Computed values

When a palladium dopant on an indium site in bixbyite In₂O₃ (charge 0, spin 1/2, on the In site with 6 O at a mean 2.18 Å, about Ci symmetry, nucleus: In with 6 O at 2.13 to 2.23 Å, 3.32 Å from the atom with the most spin, mean of 2 alike) is calculated with DD-PBE0 on HSE06 geometries, the indium-115 quadrupole coupling constant eQV_zz/h is 124 MHz and the spin density integrated over the atom's Voronoi cell is 0.000 electrons.